First-principles data

Compound; Space group; System; Method; Remark; Result
InScN2; P3m1; (0001) plane strained biaxially by -0.75%; PET-OMat-S+D3(BJ) (machine-learned potential); -; "energy relative to the unstrained cell 1.137 meV/atom; mean in-plane stress, positive in tension -1.682 GPa"
Ni2Co3Si10; C2/m; uniaxial [100] strain of -3%, laterally clamped; r2SCAN meta-GGA; -; "density of states within about 0.4 eV of the Fermi level 0.197 states/eV per atom; energy relative to the unstrained cell 12.78 meV/atom; uniaxial stress, positive in tension -11.27 GPa"
Al2Sc3N5; Immm; -; PET-OMAD-S (machine-learned potential); -; formation energy -1.74 eV per atom
MoLiSe2; R-3m; -; r2SCAN meta-GGA; -; formation energy -0.65 eV per atom
Co2GeSi; Pmn21; -; RPBE; -; magnetic moment 0.19 μB per atom
rhombohedral elemental antimony; R-3m; (0001) plane strained biaxially by +2%; rSCAN; doubtful; density of states within about 0.2 eV of the Fermi level 0.049 states/eV per atom
B6N5P; P-62m; at p = 1.5 GPa; rev-vdW-DF2; -; "lattice constant a 4.562 Å; lattice constant c 6.399 Å; density 2.388 g/cm³; mean distance to the nearest neighbour 1.496 Å; shortest distance from N to its first shell of neighbours 1.421 Å; longest distance from N to its first shell of neighbours 1.523 Å"
Al4Sb3P; P-43m; uniaxial [111] strain of +3%, laterally clamped; GGA-PBEsol; -; lowest optical phonon at the zone centre (negative if imaginary) 69.04 cm⁻¹